| Formula | Symmetry | Case | Theory | Remark | Result |
|---|---|---|---|---|---|
| H elimination from the amidinate complex Ir(Me-amd)(CO)2* to Ir(CH3NC(CH3)NCH2)(CO)2* + H* on the CO-covered (5.6 per nm²) (111) face of iridium | - | 1.61 nm² cell, Me-amd: N,N'-dimethylacetamidinate | RPBE//rev-vdW-DF2 | any barrier to entering the layer is left out | saddle-point energy with respect to the gaseous reactant 1.98 eV |
| cubic boron arsenide | F-43m | P(i) center, charge +1, no free-carrier scattering, 1e20 defects/cm³, 300 K, relaxation-time approximation | r2SCAN + T-matrix and Boltzmann transport | this method missed its lab check on dopants that give free carriers | frequency at which the cumulative κL reaches 50% of its total 4.4 THz; phonon mean free path at 50% cumulative thermal conductivity 110 nm |
| HfO2 | Pca21 | La on Hf's site next to Si on Hf's site, charge 0, spin 1/2, about C1 symmetry, nucleus: La with 8 O at 2.32 to 2.90 Å, part of the defect, 4.54 Å from the atom with the most spin | DD-PBE0 on HSE06 geometries | a lower, rearranged state exists; the electron may be partly the host's own | local spin population from Voronoi analysis 0.007 electrons |
| AlH(CH3)* on Al/Ru-terminated RuAl(110) | - | - | rev-vdW-DF2 | - | q_Bader(ads) 0.81 e; ΔΦ_ads at an area of 1.01 nm² per adsorbate -0.19 eV; wavenumber of the stiffest harmonic adsorbate mode 3025 cm⁻¹ |
| the reaction Ru(CH2CHCHCH2)(PhEt)* → Ru(cyclo[C(CH2CH2)CHCHCHCHCH])(CH2CHCHCH2)* + H* on Ru(10-15) precovered with 5.9 CO per nm² | - | 1.69 nm² cell, PhEt: ethylbenzene | RPBE//rev-vdW-DF2 | - | ΔΔE_TS (covered − clean, each vs. gas phase) 2.31 eV |
| vapor-phase conversion of RhCl(PF3) into RhH(PH2)Cl(PF3) via PH3 oxidative addition | - | - | PBE0-D3(BJ)//ωB97X-D3(BJ) | the same calculation in ωB97M-V missed its lab check on activation energies | transition-state enthalpy relative to the separated reactants at 298 K for the triplet pathway -37.8 kJ mol⁻¹ |
| gas-phase CO⁺ formation via e⁻ + Fe(CO)4(N2) → Fe(CO)3(N2) + CO⁺ + 2e⁻ | - | - | ωB97M-V//ωB97X-D3(BJ) | the double hybrid and the other functionals disagree | Eth (thermochemical, 0 K) 15.26 eV |
| hydroxylated α-cristobalite SiO2(101) (4.9 OH/nm², single silanols) | - | etch step (*O)2(*S)SiF + HF(g) + NH3(g) → (*O)2SiF2 + *SH + NH3(g) (HF breaking the Si-S back bond, with NH3 as the proton's relay; S in place of one of the site's O neighbours), 1.63 nm² cell | r2SCAN+rVV10 | - | energy of the highest occupied state of the initial slab, referenced to vacuum -7.27 eV; lowest unoccupied orbital energy of the initial slab on the absolute vacuum scale -1.59 eV; vacuum-referenced energy of the slab's highest occupied state after reaction and desorption of any volatile product -7.29 eV; bottom of the slab's unoccupied states relative to vacuum at the end of the step, with any evolved gas removed -1.60 eV |
| molybdenum disilicide | I4/mmm | V_Mo–O complex, O next to 3 Si, including the vacancy's formation, O taken from O2 gas, removed Mo referred to the pure element | PBEsol on rescaled r2SCAN geometries | not checked against measurements; vacancy energies converge slowly with the cell's size in this crystal | solution energy without ZPE correction 1.68 eV; zero-point-corrected dissolution energy (zero-point term from r²SCAN) 1.71 eV |
| wurtzite gallium nitride | - | Ge(Ga)-Li(Ga) complex, in its lowest form at each charge | HSE | not checked against measurements | P_min (q = 0), lowest principal value of the elastic dipole tensor Pij (P > 0 for expansion) -1.0 eV; intermediate eigenvalue of the elastic dipole tensor in charge state 0 (positive for lattice expansion) 2.3 eV; maximum eigenvalue of the elastic dipole tensor Pij for q = 0 (positive = expansive) 2.3 eV |
| diamond cubic Si | Fd-3m | N on Si's site next to Sn on Si's site, net spin 1 μB at charge 0 and 0 μB at charge -1 | HSE06 + one-dimensional multiphonon theory | such values missed their lab check badly, and real capture can be far faster | direct nonradiative multiphonon electron capture cross section at T = 300 K, initial charge state 0 6.3e-14 cm²; direct nonradiative multiphonon electron capture cross section at T = 150 K, initial charge state 0 1.2e-13 cm²; direct nonradiative multiphonon electron capture cross section at T = 450 K, initial charge state 0 4.3e-14 cm²; nonradiative electron capture coefficient at 300 K, direct multiphonon emission, for a center initially in charge state 0 1.3e-06 cm³/s; activation energy of the electron capture cross-section near 300 K, charge state 0 -0.02 eV |
| breaking of the Mo-O bond in a cluster model of MoO3, MoO2(OH)-OMoO2OH, on reaction with H3PO4 in the aqueous phase | - | 2 further explicit waters, etchant at 1 mol/L, a path on which the metal first binds the new group | r2SCAN-D4/SMD//B3LYP-D4 | this method missed its lab check; includes the metal's uptake of water; the metal may hold too few waters; forms with a further bridge, which can be much lower, were left out | product-complex free energy at 25 °C, referenced to the free reactants -5.9 kJ mol⁻¹ |
| molybdenum phosphide | P-6m2 | freestanding 1.13 nm thick membrane with (11-20) surface orientation, made, 7 atomic layers, with 5.6 F atoms/nm² adsorbed in an ordered layer on the top face | PBEsol on rescaled r2SCAN geometries | not checked against measurements | adsorption energy per F atom relative to ½ F2 (negative = bound, no ZPE) -4.07 eV |
| cubic gallium phosphide | - | Ti(Ga) center, charge +1, atom: P with 1 Ti at 2.39 Å and 3 Ga at 2.39 Å, 2.4 Å from the defect | r²SCAN | - | ground-state Bader charge of P -0.96 e; defect-induced change in the Bader charge on phosphorus -0.16 e |
| m-zirconia | - | S(O) center, charge +3, spin 1/2, on the O site with 3 Zr at a mean 2.09 Å, about C1 symmetry, nucleus: S with 1 O at 1.64 Å and 4 Zr at 2.52 to 3.09 Å, part of the defect and with the most spin | DD-PBE0 on HSE06 geometries | this charge is never the stable one; the sign means little, as η is near 1 | ³³S NQCC 44.7 MHz |
| reaction H2O* + I* → HI* + OH* on Mo(321) precovered with 6.3 I per nm² | - | 1.11 nm² cell | rev-vdW-DF2 | not checked against measurements; an adsorbed state may be short-lived | ΔE_rxn (species adsorbed separately) 0.68 eV |
| WSe2 (monolayer) | - | recoil ejection of Se from the surface, kick 50° from the outward normal at a random open azimuth to the Se atom, which has 3 Se-W bonds to the surface and is outermost, 1.51 nm² cell at 0 K | PBEsol on r2SCAN geometries | not checked against measurements | E_removal (neutral Se to infinite separation, unrelaxed) 6.37 eV |
| Si3N4 on (001) silicon | - | N atom (bonded to 1 H at 1.01 Å and 2 Si at 1.72 to 1.73 Å; bonded to the added H; 0.4 Å into the amorphous Si3N4 from the interface) at interstitial H (charge 0; spin moment 1 μB; 0.3 Å into the Si from the interface) in a stack | r2SCAN ΔSCF on HSE06 geometries | atoms' shifts narrowly missed their lab check; one small model of the interface; the mean of any spin-split line; the H stays a proton, with its electrons on the stack's own atoms | ΔBE (N 1s, same atom, with defect minus without) 0.23 eV |
| Cl-terminated Si0.5Ge0.5(100)-(2×1) with one Cl per dimer atom | - | etch step H(g) → H (on the site's neighbour Si), with the surface's Ge-Si parted (the first reaction of H• near the Ge-Si back bond of (*Si)2(*SiCl)GeCl), near the site: one Si that starts bonded to Si at 2.34, Ge at 2.39, Ge at 2.40 and Ge at 2.40 Å, 1.22 nm² cell | r2SCAN+rVV10 | one random arrangement of the alloy; the saddle may be that of another motion | zero-point energy correction to the barrier relative to the adsorbed reactant 0.01 eV; zero-point correction to the barrier measured from the separated reactants 0.04 eV |
| gallium zinc oxide (amorphous, 1 Ga per 2 Zn) | - | O atom (neighbours Ga at 1.84 Å (which has 4 O), Zn at 1.92 Å (4 O), Zn at 1.92 Å (4 O)), defect-free, quenched sample 6, 1 eV broadening, energy scale calibrated to ZnO's measured peak | r2SCAN with half a core hole | not checked against measurements; a learned potential made the glass | O K-edge XAS cross section at the maximum of the sole peak 1.07 Mb |
| Ru on the Al site at the coincidence interface between NiAl(110) and Ta-terminated TaN(0001) in the WC structure | - | one solute atom per 1.51 nm², matched at 13:20 surface cells, rotated by 16.1°, TaN strained by 1.5% and -0.6% | RPBE | the same calculation in r2SCAN missed its lab check; an idealized interface, with no sites tried inside the TaN; the conductor would break within itself first | Rice-Wang strengthening energy per solute atom (positive = strengthening, negative = embrittling), solute remaining on the TaN surface 1.28 eV |
| amorphous indium gallium zinc oxide with an atomic ratio of In:Ga:Zn = 2:1:3 | - | In atom (bonded to 6 O; 3.50 Å from the defect) at an O vacancy holding one H (charge -1; as H on metal; the missing O was bonded to 2 In and 2 Zn; nearest metals Zn at 1.5 Å, In at 1.7 Å, Zn at 2.1 Å, In at 2.5 Å and In at 3.5 Å) | HSE06 on r2SCAN geometries | such values missed their lab check, which had only other elements; a learned potential made the glass; it may ionize in a larger cell; metals trap two of the electrons, and in HSE06 such forms are almost never as stable as charge +1 | ¹¹⁵In quadrupolar coupling constant C_Q 110 MHz |
| N on O's site near the interface of SiO2 on the polar faces of 4H-SiC | - | 0.9 Å into the amorphous SiO2 from interface 1, the Si face, (0001), of 4H-SiC against SiO2, at a site bonded to 2 Si | TASK | one site in one model; one charge is only metastable; its rebonding leaves an atom further out short of a bond; the same calculation in HSE06 missed its lab check | defect level (+1/0) above EV of 4H-SiC -0.72 eV |
| amorphous Ga2O3 | - | O atom (bonded to 3 Ga; 2.57 Å from the defect) at interstitial H (charge +1; as a hydroxyl; nearest metals Ga at 2.5 Å, Ga at 2.5 Å, Ga at 2.6 Å, Ga at 2.8 Å and Ga at 2.8 Å) | r²SCAN | not checked against measurements; a learned potential made the glass; without the cell's charged background, about 0.2 eV higher per unit of positive charge; with the core hole its sign may differ | initial-state contribution to the O 1s binding energy shift from the average over O atoms in the defect-free film 0.17 eV; initial-state O 1s core-level binding energy shift relative to the same atom in the defect-free structure 0.08 eV |